Task: estimate the LDA on r2SCAN+rVV10 geometries result for a shorted FeCAP made of (001)-oriented Pca21 Hf0.5Zr0.5O2 and (111)-oriented, titanium-terminated TiN electrodes (8 cation planes thick, ordered alloy, rock-salt TiN strained to fit the film, single domain, polarization counted from cubic fluorite, with Sn in place of all the outermost cations at its top interface, at the bottom electrode) (remark: the same calculation in r2SCAN+rVV10 missed its lab check; an interface reacted; includes any change in the interface's bonding).
Answer: electron barrier change ΔΦn upon polarization switching (away from the electrode minus toward it) 0.33 eV